compound & space group & theory & result \\
\hline
Cu$_{2}$SSe$_{3}$SiZn & Cm & GGA-PBEsol & orientationally averaged effective hole mass (harmonic average) 0.268 m0; Voigt–Reuss–Hill shear modulus 31.82 GPa; modulus of elasticity (Hill average) 84.04 GPa; VRH Poisson's ratio 0.320; longitudinal acoustic velocity (polycrystalline average) 4.854 km/s \\
GaIn$_{2}$La$_{3}$ & P$\bar{3}$m1 & GGA-PBEsol & lowest optical-branch frequency at the BZ center (negative for an imaginary mode) 59.69 cm^-1 \\